DFT results

We ran r2SCAN+U+rVV10 shifted to the HSE06 gap on TlFeBr3 (space group Pnma) and found that its refractive index at 589 nm for light polarized along a is 2.22, its refractive index n along [010] at λ = 589 nm is 2.21 and its refractive index n in the crystallographic c direction at λ = 589 nm is 2.24. We ran r2SCAN+rVV10 shifted to the HSE06 gap on C12H16N2O4S (space group C2) and found that its refractive index n in the crystallographic c direction at λ = 589 nm is 1.58, its refractive index n along [010] at λ = 589 nm is 1.76 and its n(589 nm) for E ⊥ bc is 1.82. We ran r2SCAN shifted to the HSE06 gap on Ga(SO4)F (space group P-1) and found that its refractive index n for 589 nm light polarised at 39° to the c axis is 1.62, its refractive index for 589 nm light polarised at an angle of 15° to the b-axis is 1.63 and its index of refraction at 589 nm along a principal axis tilted 34° from a is 1.64. When brannerite (UTi2O6) is calculated with r2SCAN+U shifted to the HSE06 gap, the refractive index n for 589 nm light polarised at 18° to the c axis is 2.27, the refractive index n along [010] at λ = 589 nm is 2.30 and the index of refraction at 589 nm along a principal axis tilted 47° from a is 2.33. We ran r2SCAN+rVV10 shifted to the HSE06 gap on disulphur dichloride (S2Cl2) (space group Fdd2) and found that its refractive index at 589 nm for light polarized along a is 2.10, its refractive index n along [010] at λ = 589 nm is 2.18 and its refractive index n in the crystallographic c direction at λ = 589 nm is 2.04. We ran r2SCAN shifted to the HSE06 gap on niobium(IV) oxide (NbO2) (space group I41/a) and found that its refractive index perpendicular to the c axis at 589 nm is 3.49 and its refractive index n in the crystallographic c direction at λ = 589 nm is 3.67. We ran r2SCAN+rVV10 shifted to the HSE06 gap on C11H7Cl2NS (space group P21) and found that its refractive index n along [010] at λ = 589 nm is 1.77, its refractive index n for 589 nm light polarised at 44° to the c axis is 1.92 and its index of refraction at 589 nm along a principal axis tilted 40° from a is 2.12. When C19H12ClF3O3 (space group P-1) is calculated with r2SCAN+rVV10 shifted to the HSE06 gap, the index of refraction at 589 nm along a principal axis tilted 36° from a is 1.53, the refractive index for 589 nm light polarised at an angle of 33° to the b-axis is 1.92 and the refractive index n for 589 nm light polarised at 30° to the c axis is 2.31. When Fr2MnH5 (space group I4mm) is calculated with r2SCAN shifted to the HSE06 gap, the refractive index perpendicular to the c axis at 589 nm is 1.79 and the refractive index n in the crystallographic c direction at λ = 589 nm is 1.76. When C12H10O2 (space group P21/c) is calculated with r2SCAN+rVV10 shifted to the HSE06 gap, the refractive index n for 589 nm light polarised at 18° to the c axis is 1.67, the refractive index n along [010] at λ = 589 nm is 1.88 and the index of refraction at 589 nm along a principal axis tilted 34° from a is 2.27. When Rb4Ca3H10 (space group I4/mmm) is calculated with r2SCAN shifted to the HSE06 gap, the refractive index perpendicular to the c axis at 589 nm is 1.71 and the refractive index n in the crystallographic c direction at λ = 589 nm is 1.70. We ran r2SCAN+U shifted to the HSE06 gap on Li2UO3 (space group Cmmm) and found that its refractive index at 589 nm for light polarized along a is 1.98, its refractive index n along [010] at λ = 589 nm is 1.89 and its refractive index n in the crystallographic c direction at λ = 589 nm is 2.15. We ran r2SCAN+rVV10 shifted to the HSE06 gap on K2CdSnBr6 (space group R3) and found that its refractive index perpendicular to the c axis at 589 nm is 2.15 and its refractive index n in the crystallographic c direction at λ = 589 nm is 2.13. We ran r2SCAN shifted to the HSE06 gap+SOC on C12H22O4Pb (space group P-1) and found that its index of refraction at 589 nm along a principal axis tilted 34° from a is 1.66, its refractive index for 589 nm light polarised at an angle of 37° to the b-axis is 1.67 and its refractive index n for 589 nm light polarised at 43° to the c axis is 1.70. When beryllium telluride (BeTe) (space group P42/mnm) is calculated with r2SCAN shifted to the HSE06 gap+SOC, the refractive index perpendicular to the c axis at 589 nm is 2.72 and the refractive index n in the crystallographic c direction at λ = 589 nm is 2.65. Experimentally, BeTe (F-43m) has a refractive index of 2.65 (at 589 nm). When Ba3InBi3 (space group P63/m) is calculated with r2SCAN+rVV10 shifted to the HSE06 gap, the refractive index perpendicular to the c axis at 589 nm is 3.82 and the refractive index n in the crystallographic c direction at λ = 589 nm is 2.79. When GaSF (space group P3m1) is calculated with r2SCAN+rVV10 shifted to the HSE06 gap, the refractive index perpendicular to the c axis at 589 nm is 2.13 and the refractive index n in the crystallographic c direction at λ = 589 nm is 1.82. We ran r2SCAN+rVV10 shifted to the HSE06 gap on Na2PmYTe4 (space group P2/m) and found that its refractive index at 589 nm normal to the ab plane is 2.78, its refractive index at 589 nm for light polarized along a is 3.10 and its refractive index n along [010] at λ = 589 nm is 3.10. We ran r2SCAN shifted to the HSE06 gap on SrMgB12 (space group P4/mmm) and found that its refractive index perpendicular to the c axis at 589 nm is 3.06 and its refractive index n in the crystallographic c direction at λ = 589 nm is 3.05. When MgMn6Nb4O18 (space group P3) is calculated with r2SCAN+U shifted to the HSE06 gap, the refractive index perpendicular to the c axis at 589 nm is 2.48 and the refractive index n in the crystallographic c direction at λ = 589 nm is 2.21. When GeSi2As4 (space group I-42m) is calculated with r2SCAN shifted to the HSE06 gap, the refractive index perpendicular to the c axis at 589 nm is 5.10 and the refractive index n in the crystallographic c direction at λ = 589 nm is 4.59. When Ho2SiO4Se (space group Pbcm) is calculated with r2SCAN shifted to the HSE06 gap, the refractive index at 589 nm for light polarized along a is 2.25, the refractive index n along [010] at λ = 589 nm is 2.25 and the refractive index n in the crystallographic c direction at λ = 589 nm is 2.21. When Tl2BeSnTe4 (space group I-42m) is calculated with r2SCAN+rVV10 shifted to the HSE06 gap, the refractive index perpendicular to the c axis at 589 nm is 3.87 and the refractive index n in the crystallographic c direction at λ = 589 nm is 5.00. We ran r2SCAN+U shifted to the HSE06 gap on CaV4O6 (space group P21/m) and found that its refractive index n for 589 nm light polarised at 17° to the c axis is 0.34, its refractive index n along [010] at λ = 589 nm is 0.46 and its index of refraction at 589 nm along a principal axis tilted 33° from a is 2.29. We ran r2SCAN+U shifted to the HSE06 gap on Mg2MnF6 (space group P42/mnm) and found that its refractive index perpendicular to the c axis at 589 nm is 1.42 and its refractive index n in the crystallographic c direction at λ = 589 nm is 1.44. When LiN3O4·2H2O (space group C2/c) is calculated with r2SCAN+rVV10 shifted to the HSE06 gap, the RI at 589 nm (close to the ab-plane normal) is 1.42, the refractive index n along [010] at λ = 589 nm is 1.81 and the index of refraction at 589 nm along a principal axis tilted 6° from a is 1.89. We ran r2SCAN+U shifted to the HSE06 gap on MnSc2TiO6 (space group R3) and found that its refractive index perpendicular to the c axis at 589 nm is 2.22 and its refractive index n in the crystallographic c direction at λ = 589 nm is 2.16. We ran r2SCAN shifted to the HSE06 gap on copper(II) hexafluorotitanate (CuTiF6) (space group I4/mmm) and found that its refractive index perpendicular to the c axis at 589 nm is 1.51 and its refractive index n in the crystallographic c direction at λ = 589 nm is 1.52. We ran r2SCAN shifted to the HSE06 gap on BaAu2P4 (space group Fddd) and found that its refractive index at 589 nm for light polarized along a is 4.37, its refractive index n along [010] at λ = 589 nm is 4.58 and its refractive index n in the crystallographic c direction at λ = 589 nm is 3.65. When Cs3Na2NpCl9 (space group P-3m1) is calculated with r2SCAN+rVV10 shifted to the HSE06 gap, the refractive index perpendicular to the c axis at 589 nm is 1.72 and the refractive index n in the crystallographic c direction at λ = 589 nm is 1.74. When Tl2TiO3 (space group Pnma) is calculated with r2SCAN shifted to the HSE06 gap, the refractive index at 589 nm for light polarized along a is 2.37, the refractive index n along [010] at λ = 589 nm is 2.35 and the refractive index n in the crystallographic c direction at λ = 589 nm is 2.46. When C30H30N4O8 (space group P-1) is calculated with r2SCAN+rVV10 shifted to the HSE06 gap, the index of refraction at 589 nm along a principal axis tilted 26° from a is 1.56, the refractive index for 589 nm light polarised at an angle of 37° to the b-axis is 1.95 and the refractive index n for 589 nm light polarised at 42° to the c axis is 2.14.